## hcp Ru (101̄1)[12̄10] symmetric tilt grain boundary containing Ta, areal solute density 1/0.66 nm⁻²
r2SCAN results
remark: not checked against measurements
segregation energy to the free surface, referenced to a substitutional solute in bulk Ru, most favourable site on either fracture surface (negative favours segregation): -0.32 eV

## cyclic C(CHCH)CHCHCHCH adsorbed on the Mo(110) surface
optB88-vdW//rev-vdW-DF2 results
remark: the same calculation in rev-vdW-DF2 missed its lab check
formation energy ΔEf with respect to gaseous CH₄ and H₂: 4.99 eV

## gas-phase reaction Al(CF3)3 → Al(CF3)2 + CF3
a collision-limit estimate on ωB97M(2)//PBE0-D3(BJ) results
remark: not checked against measurements
log₁₀ of the upper-bound high-pressure-limit rate coefficient in s⁻¹ at 200 °C: -15.2
log₁₀ of the upper-bound high-pressure-limit rate coefficient in s⁻¹ at 300 °C: -9.1
log₁₀ of the upper-bound high-pressure-limit rate coefficient in s⁻¹ at 400 °C: -4.8

## polar o-ZrO₂ with 6.25% of the cations replaced by Sc and 1.56% of the O sites left vacant as compensation, (001) thin film under +1% biaxial strain, one quasirandom Zr₃₀Sc₂O₆₃ supercell
r2SCAN+rVV10 results
Bader charge of Sc (average): 2.12 e
Bader charge of Zr (average): 2.69 e
Bader charge of O (average): -1.35 e

## amorphous SiO2 with 4.1 OH per nm², band of the skeletal bend at CH bonded to two C and Hf (mixed with the bend of CH bonded to two C and Hf; skeletal bend at Hf bonded to five C, N and two O; 2 modes per cell) at the reacting site after the step O-H* + O-Hf(C5H5)(NMe2)2* → (O)2Hf(C5H5)(NMe2)* + HNMe2 (earlier: HfCp(NMe2)3 binds at O-H and loses NMe2 as HNMe2), 1.5 nm² cell
r2SCAN+rVV10 results
remark: one small patch, and a learned potential made the glass; the product may have lower forms
relative contribution of the named vibration to the band: 51 %

## fcc Cu Σ33(714)/[112̄] symmetric tilt boundary
RPBE results
remark: the same calculation in r2SCAN missed its lab check
grain-boundary energy, γGB: 0.732 J/m²

## near-interface N dangling bond back-bonded to two Ga and one Al for SiO₂ on polar Al₀.₂₅Ga₀.₇₅N faces, 0.8 Å into the Al0.25Ga0.75N from interface 2, the N face, (000-1), of Al0.25Ga0.75N against SiO2, total charge 0, reaction: N• + H2 → N-H + H
LC-ωPBE results
remark: one path at one site in one model; not checked against measurements
backward barrier: 0.89 eV

## W substituting for one Zr atom at a depth of 4.6 Å in Si-terminated ZrSi₂(021), axes c < a < b
BEEF-vdW on rescaled rev-vdW-DF2 geometries results
remark: the same calculation in rev-vdW-DF2 missed its lab check on pure metals
substitutional formation energy E_form (W supplied by solid tungsten, Zr removed to solid zirconium): 2.28 eV

## HF attack in aqueous solution that breaks the Si–Si bond of SiH(OH)-Si on a (100)-type edge of a ten-atom silicon cage passivated with hydrogen, 3 added explicit waters, c(etchant) = 1 mol/L, along the associative path
r2SCAN-D4/SMD//B3LYP-D4 results
remark: this method missed its lab check
complexation free energy at 25 °C (reactant complex minus separated reactants): 12.2 kJ/mol
Gibbs energy change from the separated reactants to the first intermediate (adduct) at 25 °C: 47.4 kJ/mol
relative Gibbs energy of TS2 (Si-Si cleavage, 25 °C, separated reactants = 0): 69.0 kJ/mol
ΔG of the second intermediate vs. separated reactants (bond broken, new group bound to the center, 25 °C): 54.4 kJ/mol
ΔG‡ of TS3 (step with 2 H transfers) with respect to the separated reactants at 25 °C: 45.1 kJ/mol
product-complex free energy at 25 °C, referenced to the free reactants: -62.4 kJ/mol

## SiCl* + * → Cl* + Si* on Rh(111), with * a surface site
RPBE//rev-vdW-DF2 results
activation barrier relative to the adsorbed reactant: 1.06 eV

## CoSi2 in Fm-3m, Mn on Si's site, rich limits set by the pure elements or spontaneous vacancies, ignoring other compounds
PBEsol on r2SCAN geometries results
remark: not checked against measurements
E_sol(Mn), Co-rich, μ_Mn = E_bulk(Mn): 0.14 eV
E_sol(Mn), Si-rich, μ_Mn = E_bulk(Mn): 1.01 eV

## amorphous InGaZnO4 of low density (5.24 g/cm³), O atom (bonded to 1 Ga and 2 Zn; 3.74 Å from the defect) at interstitial H (charge -1; as H on metal; nearest metals Zn at 1.7 Å, Zn at 1.8 Å, Zn at 3.5 Å, Ga at 3.6 Å and In at 3.7 Å)
r2SCAN results
remark: not checked against measurements; a learned potential made the glass; usually not the lowest form at this charge; includes a lasting rearrangement of the glass; without the cell's charged background, about 0.2 eV higher per unit of positive charge; with the core hole its sign may differ
initial-state contribution to the O 1s binding energy shift from the average over O atoms in the defect-free film: -0.41 eV
O 1s BE shift (initial state only, same atom, defective minus pristine): -0.17 eV

## Si(111) slab with H surface coverage of 15.6 atoms per square nanometre, built from the bare (2×2) surface with adatoms and rest atoms, surface area of 1.53 nm² per cell
RPBE//r2SCAN+rVV10 results
remark: a rebuilt layer, which a real surface needn't reach; r2SCAN+rVV10 missed its lab check on level shifts
modification-induced vacuum level shift, measured against the potential deep inside the slab: -0.13 eV

## HBr adsorbed on clean Ge(100)-p(2×2) with tilted dimers, 4.7 molecules nm⁻², surface area of 1.28 nm² per cell
r2SCAN+rVV10 results
remark: a rebuilt layer, which a real surface needn't reach; from a provisional projection
average back-bond ICOHP to Ge before surface modification (bonds that stay intact, surface Ge that receives 1 added Br): -4.86 eV
final-state average ICOHP of the unbroken back bonds to Ge of surface Ge atoms having 1 added Br neighbors: -4.96 eV

## a-HfO₂ (6.7 OH/nm²), bis(ethylcyclopentadienyl)ruthenium adsorbed, A = 1.19 nm² per cell
optB88-vdW//r2SCAN+rVV10 results
remark: not checked against measurements; crowded by its periodic images; one patch of a glass that a learned potential made
molecular adsorption energy, E(surface + molecule) − E(surface) − E(molecule): -1.54 eV

## gaseous AgCp⁻, doublet, anion of: (cyclopentadienyl)silver
ωB97X-D3(BJ) results
zero-point vibrational energy: 2.205 eV